Simulation summary

Crystal & Space group & Case & measured & Method & Result \\
\hline
monoclinic GaInO$_{3}$ & - & - & band gap = 3.3 eV (β-Ga2O3 type, approximate) & HSE06@PBE & calculated electronic band gap 2.77 eV \\
NbSiC$_{2}$ & R3m, No. 160 & - & - & r2SCAN & average DOS within approximately ±0.2 eV of the Fermi level 0.430 states/eV per atom; average v$_{F}$ 3.524 10⁵ m/s \\
Al$_{2}$Mg$_{3}$N$_{4}$ & C2/c, No. 15 & [100] axis strained uniaxially by +1.2% & - & r2SCAN & CBM effective mass 0.29 m₀ \\
TaLa$_{2}$KO$_{6}$ & P4mm, No. 99 & - & - & PBE & formation energy -2.97 eV per atom \\